{"formula": "antipolar Pbca phase of Hf0.5Zr0.5O2 with Ga and Nb substituted on 12.5% and 12.5% of the cation sites, respectively", "case": "stress-free, one quasi-random Hf12Zr12Ga4Nb4O64 cell", "xc": "r2SCAN+rVV10", "ECN of Nb": 6.6, "average bond length of Nb [angstrom]": 2.045, "ECN of O": 3.3, "average bond length of O [angstrom]": 2.108}
{"formula": "Sc/Nb co-doped tetragonal Hf0.5Zr0.5O2 (P42/nmc) with 12.5% Sc and 12.5% Nb on the cation sites", "case": "stress-free, one quasi-random Hf12Zr12Sc4Nb4O64 cell", "xc": "r2SCAN+rVV10", "ECN of Nb": 4.8, "average bond length of Nb [angstrom]": 1.950, "ECN of O": 3.1, "average bond length of O [angstrom]": 2.115}
{"formula": "perovskite SrTiO3 with 1 Zn for Ti and 2 Nb for Ti in 4 formula units", "case": "lowest arrangement found, stress-free, space group P1", "xc": "r2SCAN+rVV10", "remark": "not checked against measurements", "ECoN(Nb)": 5.7, "largest deviation of Nb from its ideal lattice site [angstrom]": 0.12, "average Ti bond length [angstrom]": 1.952, "shortest Ti bond length [angstrom]": 1.883, "ECoN(Ti)": 5.7, "largest deviation of Ti from its ideal lattice site [angstrom]": 0.13}
{"formula": "co-substituted antipolar Pbca-Hf0.5Zr0.5O2 with Nb at a cation fraction of 12.5% and N at an anion fraction of 6.25%", "case": "stress-free, one quasi-random Hf14Zr14Nb4O60N4 cell", "xc": "r2SCAN+rVV10", "ECN of Nb": 6.7, "average bond length of Nb [angstrom]": 2.076, "ECN of Hf": 6.8, "average bond length of Hf [angstrom]": 2.135, "ECN of Zr": 6.8, "average bond length of Zr [angstrom]": 2.150}
{"formula": "Gd-Nb co-doped m-Hf0.5Zr0.5O2 (P21/c), 12.5 cat% Gd and 12.5 cat% Nb", "case": "stress-free, one quasi-random Hf12Zr12Gd4Nb4O64 cell", "xc": "r2SCAN+rVV10", "ECN of Nb": 6.3, "average bond length of Nb [angstrom]": 2.042, "ECN of O": 3.3, "average bond length of O [angstrom]": 2.133}
{"formula": "polar orthorhombic (Pca21) ZrO2 with Ca on 3.12% of the cation sites and Nb on 6.25% of the cation sites", "case": "stress-free, one quasi-random Zr29Nb2CaO64 cell", "xc": "r2SCAN+rVV10", "ECN of Nb": 6.5, "average bond length of Nb [angstrom]": 2.046, "ECN of Zr": 6.7, "average bond length of Zr [angstrom]": 2.144, "ECN of Ca": 6.8, "average bond length of Ca [angstrom]": 2.302}